Computed values

crystal & case & functional & remark & nuclear quadrupole coupling constant C_Q of ⁶⁷Zn [MHz] \\
\hline
low-density a-InGaZnO$_{4}$ model with ρ = 5.24 g·cm⁻³ & Zn atom (bonded to 4 O at 1.90 to 2.21 Å), non-defective cell, melt-quench realization 1 & r2SCAN with semicore states & such values missed their lab check; a learned potential made the glass; the sign means little, as η is near 1 & 26.5 \\